DFT results

rhombohedral Co3Ni2AgSb6 [R-3, no. 148]
functional: PET-OMat-S (machine-learned potential)
stiffness matrix element C44: 50.05 GPa
ν_VRH: 0.317
polycrystalline P-wave velocity: 4.258 km s⁻¹
isotropic aggregate VS: 2.206 km s⁻¹
Debye temperature from elastic constants: 279.3 K

TaGeSe2 [P63/mmc]
functional: HSE06
bulk elastic modulus: 72 GPa

tetragonal Ag2MnSiS4 [I-42m, no. 121], magnetic ordering: 120° spiral
functional: r²SCAN
maximum local spin moment: 4.232 Bohr magnetons
energy relative to the ferromagnetically initialized state: -4.502 meV per Mn atom

rhombohedral Al6NAs5 [R3, no. 146]
functional: HSE06
average volume per atom: 20 Å^3/atom

orthorhombic AgZn2GaS4 [Fmm2, no. 42]
functional: r²SCAN
average volume per atom: 20 Å^3/atom

PtF3 [P321]
functional: mBEEF
average volume per atom: 16 Å^3/atom

cubic Sc3TiO [Pm-3m, no. 221]
functional: SevenNet-l3i5 (machine-learned potential)
remark: not the ground state
formation energy from the elements: -1.1 eV/atom

Ti2CrPt [Ama2]
functional: r²SCAN
remark: not the ground state; doubtful
DOS near EF (about ±0.2 eV): 0.682 states/eV per atom
spin polarization near the Fermi level: -28.67 %
maximum local spin moment: 2.503 Bohr magnetons

monoclinic CuInBr4 [C2/m, no. 12], +1.2% (100) biaxial strain
functional: r2SCAN+D3(BJ)
longest Cu–X distance (X = first-shell neighbor): 2.707 angstrom
out-of-plane strain normal to (100): -0.799 %

rhombohedral SrTiO3 [R-3c, no. 167]
functional: MS-B86bl
calculated band gap Eg: 2.2 eV
experimental value: SrTiO3 (perovskite, Pm-3m): band gap 3.25 eV (indirect)

rhombohedral Zn3SnSeTe3 [R3m, no. 160]
functional: PBEsol
average volume per atom: 23 Å^3/atom

famatinite-type In0.75Ga0.25As [I-42m, no. 121]
functional: r²SCAN
stiffness matrix element C33: 89.18 GPa
stiffness matrix element C44: 42.87 GPa
ν_VRH: 0.274
estimated Vickers hardness (empirical correlation): 4.919 GPa
polycrystalline P-wave velocity: 4.360 km s⁻¹
isotropic aggregate VS: 2.434 km s⁻¹